Computed values

formula	theory	remark	barrier height from the adsorbed reactant to the transition state [eV]
CH2N(ads) → HCN(ads) + H(ads) on the Ru(10-15) surface	RPBE//rev-vdW-DF2	-	0.27
splitting of CHCHO* into co-products HCO* and CH* on the (0001) face of cobalt	rev-vdW-DF2	this method missed its lab check	0.69
reaction Pt(CH3C(O)CHC(CH2)O)* → Pt* + CH3C(O)CHC(CH2)O* on Si-terminated PtSi(011) (axes b < a < c)	RPBE//rev-vdW-DF2	-	0.32
ligand detachment step on Al3Ti(110) with Al termination (Ti(CH3CH(CH2)CH3)Br3* → TiBr3* + CH3CH(CH2)CH3*)	r2SCAN+rVV10//rev-vdW-DF2	the same calculation in rev-vdW-DF2 missed its lab check	0.45